DFT results

crystal & theory & remark & reaction enthalpy at 298 K [kJ/mol] \\
\hline
gas-phase oxidative addition RhCp(CO) + PH3 → RhH(PH2)Cp(CO) & r²SCAN-D4//ωB97X-D3(BJ) & the same calculation in ωB97M-V missed its lab check on transition metals' reaction enthalpies & -192.7 \\